Simulation summary

Task: estimate the r2SCAN+rVV10 result for the (010) surface plane of F8O2SbTc [P21/c, #14] (terminated by O (out of SbOF2) over F, Tc, half a layer of O2F2, 2 F, 2 F, SbF2 (out of SbOF2) and SbOF2).
Answer: surface relaxation Δz of the outer O atoms (relative to the slab center, outward positive) -0.54 Å

Task: estimate the r2SCAN result for the (110) surface plane of L21 Co2GeZn (terminated by Co2GeZn over Co2GeZn).
Answer: surface relaxation Δz of the outer Zn atoms (relative to the slab center, outward positive) 0.22 Å, surface relaxation Δz of the outer Ge atoms (relative to the slab center, outward positive) 0.02 Å and surface relaxation Δz of the outer Co atoms (relative to the slab center, outward positive) -0.04 Å

Task: estimate the r2SCAN result for the (201) surface plane of Ga6Y [P4/nbm, #125] (terminated by Ga over Ga and YGa2).
Answer: surface relaxation Δz of the outer Ga atoms (relative to the slab center, outward positive) -0.24 Å

Q: What does r2SCAN give for the (103) surface plane of Ga2Sc [Imma, #74] (terminated by Sc over 2 Ga)?
A: The surface relaxation Δz of the outer Sc atoms (relative to the slab center, outward positive) is -0.38 Å.